With r2SCAN, we obtain for PdRhMg2 in Fm-3m a per-atom electron population of the occupied Rh(4d) states of 9.0, a centroid of the occupied Rh 4d PDOS (EF = 0) of -1.70 eV, a per-atom electron population of the occupied Pd(4d) states of 9.6 and a centroid of the occupied Pd 4d PDOS (EF = 0) of -3.02 eV.